DFT results

When the initial uptake of bis(2,4-dimethylpentadienyl)ruthenium with no inhibitor on NH2/NH-terminated a-Si3N4 (4.3 and 4.3 nm⁻², respectively) versus OH-terminated a-SiO2 (4.1 nm⁻²) (precursor pressure of 10 Pa) is calculated with transition-state theory on r²SCAN+rVV10 (no better than guessing on published processes) (remark: this method missed its lab check on sticking probabilities; first steps on ideal surfaces, not a film's selectivity; one patch of a glass that a learned potential made; the slab has a lower form; this approach missed its lab check on selectivity; uptake on SiO2 is rough), the log10 of the uptake rate on Si3N4 over that on SiO2 (150 °C) is -3.8, the log10 of the uptake rate on Si3N4 over that on SiO2 (250 °C) is -2.6 and the log10 of the uptake rate on Si3N4 over that on SiO2 (350 °C) is -1.5.